DFT results

When zeta-Ta4C3 (R-3m) is calculated with DFT-PBEsol, the formation energy per atom is -0.70 eV/atom.
When ZrPtNiCd (F4̄3m, no. 216) is calculated with r2SCAN-L (remark: doubtful: it includes the strain energy of another functional's geometry), the formation energy per atom is -0.50 eV/atom.
We ran DFT (LDA) on MgPb₂SnS₄ (C2/m, no. 12) (remark: doubtful: it includes the strain energy of another functional's geometry) and found that its formation energy per atom is -0.88 eV/atom.
When CoFeAl₄ (P4/mmm, no. 123) is calculated with DFT-PBEsol, the formation energy per atom is -0.41 eV/atom.
When V₂Cu₂AlIn (P4mm, no. 99) (1 + 1 superlattice) is calculated with rSCAN (remark: doubtful: it includes the strain energy of another functional's geometry), the formation energy per atom is -0.09 eV/atom.
We ran WC on ScNi₄Zn (F4̄3m, no. 216) (remark: doubtful: it includes the strain energy of another functional's geometry) and found that its formation energy per atom is -0.43 eV/atom.
When CdSiAsP (I2₁2₁2₁, no. 24) (1 + 1 superlattice) is calculated with SevenNet-l3i5+D3(BJ) (machine-learned potential), the formation energy per atom is -0.14 eV/atom.
When SrAu₂Sn₂ (P4/nmm, no. 129) is calculated with DFT-PBEsol, the formation energy per atom is -0.61 eV/atom.
We ran DFT (LDA) on LaMn₂ (Fd3̄m, no. 227) (remark: not the ground state) and found that its formation energy per atom is 0.36 eV/atom.
We ran DFT (LDA) on CaF2-type NiSi₂ and found that its formation energy per atom is -0.46 eV/atom. When it is measured, the formation enthalpy is -86.5 kJ/mol (298 K).
When BaSrMg₂O₈ (C2, no. 5) (1 + 1 superlattice) is calculated with DFT-HSE06, the formation energy per atom is -1.68 eV/atom.
When YRh (P6₃/mmc, no. 194) is calculated with rev-vdW-DF2 (remark: doubtful: it includes the strain energy of another functional's geometry), the formation energy per atom is -0.76 eV/atom. Experimentally, YRh (Pm-3m) has a formation enthalpy of -152 kJ/mol (298 K, high temperature calorimetry).
We ran OFR2 on TaFeNi₂ (P4/mmm, no. 123) (remark: doubtful: it includes the strain energy of another functional's geometry) and found that its formation energy per atom is -0.22 eV/atom.
We ran WC on BaSrHgSn (P4/mmm, no. 123) (2 + 2 superlattice) (remark: doubtful: it includes the strain energy of another functional's geometry) and found that its formation energy per atom is -0.66 eV/atom.
When SrAlBi₂ (P4/mmm, no. 123) is calculated with DFT (LDA) (remark: doubtful: it includes the strain energy of another functional's geometry), the formation energy per atom is -0.33 eV/atom.
We ran DFT-r2SCAN on SnPbSb2O4ICl (Cm) (2 + 2 superlattice) and found that its formation energy per atom is -1.29 eV/atom.
We ran DFT-r2SCAN on Sc₂AgCu (Cmcm, no. 63) and found that its formation energy per atom is -0.27 eV/atom.
When Sc3Sb2Te (P-3m1) is calculated with DFT-PBEsol, the formation energy per atom is -1.08 eV/atom.
When YBiIn₂O₆ (P3̄m1, no. 164) (1 + 1 superlattice) is calculated with DFT (LDA) (remark: doubtful: it includes the strain energy of another functional's geometry), the formation energy per atom is -2.29 eV/atom.
When Ti6GeSb (Amm2) (1 + 1 superlattice) is calculated with DFT-PBEsol, the formation energy per atom is -0.43 eV/atom.
We ran DFT-HSE06 on Gd₂VAsO₈ (I4̄m2, no. 119) (1 + 1 superlattice) (remark: doubtful: it includes the strain energy of another functional's geometry) and found that its formation energy per atom is -2.78 eV/atom.
We ran OFR2 on PtSiGe (P4/mmm, no. 123) (2 + 2 superlattice) and found that its formation energy per atom is -0.36 eV/atom.
We ran DFT-PBEsol on Cu₅In (P6̄2m, no. 189) and found that its formation energy per atom is 0.01 eV/atom.
We ran r2SCAN+SOC on Pd3AuIn (C2/c) (remark: doubtful: it includes the strain energy of another functional's geometry) and found that its formation energy per atom is -0.41 eV/atom.
We ran DFT-PBEsol on AlB2-type NbB₂ and found that its formation energy per atom is -0.79 eV/atom. As measured, NbB2 (P6/mmm) has a formation enthalpy of -246.9 kJ/mol (hexagonal).
When Hf₂ZrScNb₄ (Cmm2, no. 35) (1 + 1 superlattice) is calculated with DFT-HSE06, the formation energy per atom is 0.14 eV/atom.
When Bi2Se2ICl (P3m1) (2 + 2 superlattice) is calculated with rev-vdW-DF2, the formation energy per atom is -0.65 eV/atom.
We ran WC on Co4CuAg (P4/mmm) (1 + 1 superlattice) and found that its formation energy per atom is 0.20 eV/atom.
We ran MS2 on Ga₄Se₃STe₂ (Cm, no. 8) (remark: doubtful: it includes the strain energy of another functional's geometry) and found that its formation energy per atom is -0.54 eV/atom.
When AgHfZrPd (P4mm, no. 99) is calculated with DFT-HSE06 (remark: doubtful: it includes the strain energy of another functional's geometry), the formation energy per atom is -0.46 eV/atom.
We ran DFT-r2SCAN on TiW (Pm3̄m, no. 221) and found that its formation energy per atom is 0.12 eV/atom.
When Ca₂AgMg (P2₁/m, no. 11) is calculated with PET-MAD-S 1.6 (machine-learned potential), the formation energy per atom is -0.17 eV/atom.